First-principles data

| Crystal | Symmetry | Case | Method | Result |
|---|---|---|---|---|
| μ-Mo6Co7 | - | ε_[0001] = +2.4%, uniaxial | SevenNet-0 (machine-learned potential) | ΔE vs. the undeformed cell 4.253 meV per atom; applied uniaxial stress (σ > 0 for tension) 4.319 GPa |
| ordered Ta0.5Nb0.5WCo4 | P3m1, trigonal | ε_[1-100] = -4.5%, uniaxial | PET-OMat-S (machine-learned potential) | ΔE vs. the undeformed cell 26.57 meV per atom; applied uniaxial stress (σ > 0 for tension) -15.53 GPa |
| LiO2Br | P42/ncm, tetragonal | under biaxial strain of +1.2% in the (001) plane | rev-vdW-DF2 | ΔE vs. the undeformed cell 0.425 meV per atom; mean in-plane normal stress in the tension-positive convention 0.533 GPa |
| KSbF6 | Fm-3m | +1.5% uniaxial strain along [001] | PET-MAD-S 1.6+D3(BJ) (machine-learned potential) | ΔE vs. the undeformed cell 0.811 meV per atom; applied uniaxial stress (σ > 0 for tension) 0.724 GPa |
| Mg3BN3 | P4/mmm | +2% biaxial strain in the (001) plane, other dimensions held | DFT-LDA | ΔE vs. the undeformed cell 7.298 meV per atom; mean in-plane normal stress in the tension-positive convention 5.827 GPa |
| WTiS2Se2 | P-6m2, hexagonal | under biaxial strain of -2.4% in the (0001) plane | r2SCAN+D3(BJ) | ΔE vs. the undeformed cell 17.32 meV per atom; mean in-plane normal stress in the tension-positive convention -5.885 GPa |
| In2TeS | Ima2 | -1.2% biaxial strain in the (001) plane | r2SCAN meta-GGA | ΔE vs. the undeformed cell 1.363 meV per atom; mean in-plane normal stress in the tension-positive convention -0.606 GPa |
| platinum nickel silicide PtNi3Si4 | Cmc21, orthorhombic | +1.5% shear deformation between [100] and [010] | PET-OMAD-S (machine-learned potential) | ΔE vs. the undeformed cell 0.890 meV per atom; τ 1.523 GPa |